Computed values

Q: What does r2SCAN+rVV10 give for the band of the antisymmetric C-H stretch of CH3 bonded to N (mixed with the symmetric C-H stretch of CH3 bonded to C; 7 modes per cell) at the reacting site after the step O-H* + Hf(NEtMe)4 → O-Hf(NEtMe)3* + HNEtMe on amorphous SiO2 with 4.1 OH per nm² (1.5 nm² cell) (remark: such values missed their lab check in r2SCAN+rVV10; one small patch, and a learned potential made the glass; the product may have lower forms)?
A: The harmonic wave number of the lowest-energy mode in the band is 3001 1/cm and the harmonic frequency ω of the band's highest-frequency mode is 3080 1/cm.

Task: estimate the r2SCAN+rVV10 result for the band of the Si-H stretch of SiH bonded to three Si (2 modes per cell) at the reacting site before the step SiH2CH3* → SiH* + CH4(g) (at two bonded surface atoms (Si-SiH2CH3 and Si-H)) on otherwise H-terminated Si(110) (in-plane cell area of 1.3 nm²).
Answer: harmonic wave number of the lowest-energy mode in the band 2144 1/cm and harmonic frequency ω of the band's highest-frequency mode 2166 1/cm

Q: What does r2SCAN+rVV10 give for the band of the rock of CH3 bonded to Si (the highest in wavenumber of 3 such; 3 modes per cell) at the reacting site after the step O-H* + SiMe3(NMe2) → O-SiMe3* + HNMe2 on Ge(100)-(2×1) surface made up of H–Ge–Ge–OH dimers with all OH groups on one side of the row (in-plane cell area of 1.3 nm²) (remark: the product may have lower forms)?
A: The harmonic wave number of the lowest-energy mode in the band is 845 1/cm, the harmonic frequency ω of the band's highest-frequency mode is 858 1/cm, the harmonic frequency (E ⊥ surface) is 850 1/cm and the harmonic frequency for in-plane polarization is 855 1/cm.

Q: What does r2SCAN+rVV10 give for the band of the antisymmetric C-H stretch of CH3 bonded to N (the higher in wavenumber of 2 such; 4 modes per cell) at the reacting site after the step Hf(NEtMe)4 → Hf(NEtMe)3* + NEtMe* on bare β-Si3N4(0001) (1.5 nm² cell) (remark: such values missed their lab check in r2SCAN+rVV10; the product may have lower forms)?
A: The harmonic wave number of the lowest-energy mode in the band is 3056 1/cm, the harmonic frequency ω of the band's highest-frequency mode is 3137 1/cm, the harmonic frequency (E ⊥ surface) is 3084 1/cm and the harmonic frequency for in-plane polarization is 3078 1/cm.

Q: What does r2SCAN+rVV10 give for the band of the rock of CH3 bonded to O (2 modes per cell) at the reacting site after the step O-H* + Hf(MeCp)2Me(OMe) → O-Hf(MeCp)2(OMe)* + CH4 on hydroxylated α-Al2O3(0001) (15.3 bridging OH/nm²) (in-plane cell area of 1.4 nm²) (remark: such values missed their lab check in r2SCAN+rVV10; the product may have lower forms)?
A: The harmonic wave number of the lowest-energy mode in the band is 1171 1/cm and the harmonic frequency ω of the band's highest-frequency mode is 1178 1/cm.